First-principles data

1. C (Fd-3m), nitrogen replacing carbon at the intrinsic stacking fault on the (111) plane, q = 0, including its carrier, as in heavily doped material: DFT-r2SCAN μ(N) at the nearest site to the fault plane 0.17 μ_B, m_N away from the fault (bulk-like site) 0.18 μ_B